DFT results

At the HSE06 level, Bi4O9Zn (No. 13) shows a theoretical minimum direct band gap of 2.60 eV, a theoretical SOC-corrected band gap of 2.56 eV, a crystallographic density Dx of 8.63 g/cm3 and a formation energy ΔEcp relative to the most competing phases of 86 meV atom⁻¹.
According to r2SCAN+U, AgNi15O48Sr16 (No. 1) has a crystallographic density Dx of 5.38 g/cm3.
According to r2SCAN+rVV10, Al7Ba2Mg (No. 21) has a bulk modulus of 53 GPa.
Experiment gives TiAl3 (D0_22, I4/mmm) a Young's modulus of 215.7 GPa. Experiment gives TiAl3 (tI8, I4/mmm) a shear modulus of 93 GPa (polycrystal, average of single-crystal constants). At the r2SCAN level, titanium trialuminide (TiAl3) (No. 139) shows a modulus of elasticity in shear of 97 GPa and an elastic modulus of 227 GPa.